First-principles data

Compound & Symmetry & System & Functional & Remark & Result \\
\hline
PbSi₃C₂Ge₂ & P3m1 & - & DFT (PBE) & doubtful: it includes the strain energy of another functional's geometry & E_form 0.2 eV atom⁻¹ \\
wurtzite SiGe & - & - & GFN1-xTB (tight binding) & - & theoretical direct gap E_g,dir 1.044 eV \\
MgCdPI & P3m1 & (0001)-plane biaxial strain: -1% & DFT (LDA) & - & theoretical band gap E_g 0.3 eV \\
HgCd₃S₂Se₂ & Pmm2 & keeping the HgZn₃S₂Se₂ lattice & r2SCAN+D3(BJ) & - & theoretical direct gap E_g,dir 1.042 eV \\